Computed values

Formula & Space group & Method & Volume per atom [Å³/atom] \\
\hline
tetragonal BaAgIn6 & No. 123 & r2SCAN & 27.8 \\
Pb2Cd6Se7S & Cm & HSE06 & 24.7 \\
Zr4MoN4 & I4/m & PET-OMAD-S (machine-learned potential) & 12.4 \\
trigonal Hg3Zn3S4Se2 & No. 156 & PET-OMat-S+D3(BJ) (machine-learned potential) & 23.6 \\